Computed values

HSE06 hybrid DFT predicts that RbScGeBr5Cl (space group P1) (remark: doubtful: it includes the strain energy of another functional's geometry) has a mixing energy relative to RbScGeCl6 and RbScGeBr6 in the P312 structure of -0.447 meV per atom. HSE12 predicts that RbScGeBr3Cl3 (space group P1) (remark: doubtful: it includes the strain energy of another functional's geometry) has a mixing energy relative to RbScGeCl6 and RbScGeBr6 in the P312 structure of -0.857 meV per atom.